Calculated properties

Crystal	Symmetry	Functional	Distance to the next valence band [eV]
orthorhombic potassium yttrium borohydride	Cmcm, orthorhombic	r2SCAN	0.01